DFT results

We ran r2SCAN+rVV10 on the reaction MoCl5 → MoCl4* + Cl* at a full inhibitor layer of methanethiol (bound by MeSH → CH3S* + ½ H2; 6.2 per nm²) on bare TiN(100) (1.78 nm² cell) and found that its Bader net atomic charge of the reacting Ti at the saddle point is 1.98 e, its Bader net atomic charge of the reacting Mo at the saddle point is 1.77 e and its Bader net atomic charge of the reacting Cl at the saddle point is -0.63 e.